[DFT-HSE06] Al2 K2 O10 Si3 [Fdd2]: theoretical minimum vertical gap between the valence and conduction bands = 6.52 eV
[r²SCAN+rVV10] Bi2 Ca1 S4 [C2/m]: magnetic moment = 0.0 Bohr magnetons per atom
[DFT-r2SCAN] U2RhHg2 [I4/mmm]: V/N = 23 A^3/atom
[DFT-r2SCAN] Co1 Ga1 Y1 [Pnma]: theoretical E_g = 0.0 eV
[DFT-r2SCAN] Ni1 P1 Ti1 [Pnma]: magnetic moment = 0.0 Bohr magnetons per atom
[r²SCAN+rVV10] Cl5 Cs3 I1 Sc1 [Cc]: theoretical density = 3.52 g/cc, E_compound − E_competing phases = 32 meV atom⁻¹, cohesive energy E_c = 3.79 eV atom⁻¹
[r²SCAN+rVV10] F1 K1 O1 Pb1 [P4/nmm]: magnetic moment = 0.0 Bohr magnetons per atom
[r²SCAN, for its lowest face] S1 Zr1 [P4/nmm]: surface formation energy per unit area = 0.35 J m⁻², Φ = 3.35 eV
[r²SCAN+rVV10] C2 Mo1 Ta1 [R3̄m], (101̄7) surface plane: E_vac − E_F = 3.9 eV
[DFT-r2SCAN] Nb4CuSn2Si [I4/mcm]: V/N = 17 A^3/atom
[DFT-r2SCAN] C4 Ga2 W5 [P6̄m2]: heat of formation = -0.1 eV atom⁻¹
[r²SCAN+rVV10] plattnerite (PbO₂): magnetic moment = 0.0 Bohr magnetons per atom
[DFT-r2SCAN] As4 Ti1 W4 [I4/m], (110) surface plane: surface energy σ = 1.3 J m⁻²
[DFT-r2SCAN] LaNi4Ag [F-43m], interstitial H: binding energy of a single interstitial H atom = 0.43 eV, relaxation volume of one H interstitial = 4.1 Å3, net spin moment change of the simulation cell after inserting one hydrogen atom = -0.63 μ_B
[TASK] LuTeCl [C2/m]: theoretical energy difference ΔE_g between the smallest direct and fundamental band gaps in TASK = 0.00 eV
[r²SCAN+rVV10] Se4 Tl3 V1 [I4̄3m], neutral Va(Se) defect, Se-rich: E_form = 2.9 eV